Computed values

Within vdW-DF-C09, trigonal Zn6SSe4Te [P3m1] is found to have a ΔHf of -0.58 eV per atom.
Within SevenNet-l3i5+D3(BJ) (machine-learned potential), CsGeF3 [P21/m] is found to have a ΔHf of -2.57 eV per atom.
Within PET-MAD-S 1.6 (machine-learned potential), In4GaP3As2 [R3m] is found to have a ΔHf of -0.36 eV per atom.
Within PBEsol, orthorhombic V5Ge [Cmmm] is found to have a ΔHf of -0.21 eV per atom.